[HSE] chalcopyrite MgSiP2 (space group I-42d), (101) surface, ending in half a plane of P over Mg, from the bulk band edges: electron affinity = 3.3 eV
[r²SCAN+rVV10] C2H8Cl2CuN4 (space group C2/c), (100) facet, CuNCl-terminated, with N beneath, from the bulk band edges: electron affinity = 5.3 eV
[HSE] AgNi(SO4)2 (space group P-1), (010) facet, terminated by O (out of SO), with S (out of SO) and O beneath, from the bulk band edges: electron affinity = 8.8 eV
[HSE] RbNaTiO3 (space group C2/c), (010) facet, Rb-terminated, with O beneath, from the bulk band edges: electron affinity = -1.0 eV
[HSE] Y3ZrO6 (space group R-3), (01-12) facet, YO2-terminated, with Y beneath, from the bulk band edges: electron affinity = 3.1 eV
[HSE] Pr2Ta2O7Cl2 (space group C2/m), (40-1) facet, Cl-terminated, with O beneath, from the bulk band edges (remark: 4f levels left out): electron affinity = 3.4 eV
[HSE] Gd3ONSe2 (space group C2/m), (100) facet, Se-terminated, with Gd beneath, from the bulk band edges: electron affinity = 4.1 eV
[HSE] EuMoO4F (space group P2_1/c), (001) facet, O-terminated, with F (out of OF), O (out of OF) and Mo beneath, from the bulk band edges: electron affinity = 6.2 eV
[HSE] Ba2Cu2O3 (space group C2/m), (100) surface, ending in O over Ba, from the bulk band edges: electron affinity = 1.0 eV
[HSE] perovskite KNiF3 (space group Pm-3m), (210) surface, ending in half a plane of KF over NiF2, from the bulk band edges: electron affinity = 0.9 eV
[HSE] CuZn2AlSe4 (space group I-42m), (001) surface, ending in half a plane of Zn over 2 Se, from the bulk band edges: electron affinity = 3.4 eV
[HSE] Ca3Ir(CN)3 (space group P6_3/m), (0001) facet, Ca3Ir(CN)3-terminated, with Ca3Ir(CN)3 beneath, from the bulk band edges: electron affinity = 2.0 eV
[HSE] K2H7P3O9 (space group P-1), (010) facet, H-terminated, with KH beneath, from the bulk band edges: electron affinity = -0.9 eV
[r²SCAN+U] Ni2ScSbO6 (space group R3), (11-20) facet, O-terminated, with 2 O beneath, from the bulk band edges: electron affinity = 4.1 eV
[HSE] Ba2BS6 (space group P2_1/c), (001) facet, Ba-terminated, with S and S beneath, from the bulk band edges: electron affinity = 2.1 eV
[HSE] Sr3MgPtO6 (space group R-3c), (01-12) facet, terminated by a half layer of SrMg, with O beneath, from the bulk band edges: electron affinity = -1.2 eV